Computed values

| Compound | Symmetry | System | Functional | Remark | Result |
|---|---|---|---|---|---|
| La4Bi2O9 | P1 | - | HSE06 hybrid DFT | - | net magnetic moment μ 0.00 μB per atom |
| SrCu2As2 | I4/mmm, no. 139 | - | r2SCAN meta-GGA | - | ΔEf -0.61 eV atom⁻¹ |
| La4Be5B11O27F | P1, no. 1 | - | r2SCAN, static, by perturbation theory | - | maximum co-polarised NLO coefficient d in the static limit 2.12 pm/V; powder-averaged static SHG coefficient 1.35 pm/V |
| Nb3Tc4Al2 | I4/mmm, no. 139 | - | r2SCAN meta-GGA | - | ΔEf -0.47 eV atom⁻¹ |
| RbGaTe2 | C2/c, no. 15 | - | r2SCAN+rVV10 | - | cell volume per atom 37.4 Å3/atom |
| Cs2CdGeTe4 | I-42m, no. 121 | (110) slab | r2SCAN+rVV10 | - | ionization potential 3.15 eV |
| HfPd2Au3 | C2/m, no. 12 | - | r2SCAN meta-GGA | - | calculated energy band gap 0.00 eV |
| Be3SiAs2Se2 | P-4m2 | - | r2SCAN meta-GGA | - | r2SCAN-BTE phonon thermal conductivity at 300 K, maximised over all directions 90.18 W/mK |
| Rb4Au3Br | Cmcm, no. 63 | - | the Wannier-Mott model (on r2SCAN's masses and permittivity) | by the Wannier-Mott model | calculated electron–hole binding energy counted in the optical gap E_opt 0.20 eV |
| zeta-Ta4C3 | - | - | DFT (PBEsol) | - | cell volume per atom 12.1 Å3/atom |
| YbHg2 | P6/mmm, no. 191 | - | DFT (PBEsol) | - | ΔEf -0.53 eV atom⁻¹ |
| (C2H6)(CH4)(HCl)2(PCl2F) | P1, no. 1 | - | r2SCAN+rVV10 | - | compression modulus 6 GPa |
| Cs3TaO4 | P63mc, no. 186 | (21-30) slab | r2SCAN meta-GGA | - | E_surf 0.11 J/m2 |
| InGa3Bi3As | R3m | - | r2SCAN meta-GGA | - | shear modulus G 24 GPa; Young's modulus (Y) 61 GPa |
| AgBSe2 | I-42d, no. 122 | - | r2SCAN+rVV10 | - | ΔEf -0.13 eV atom⁻¹ |
| AlS | Pnnm, no. 58 | - | r2SCAN meta-GGA | - | ΔEf -0.99 eV atom⁻¹ |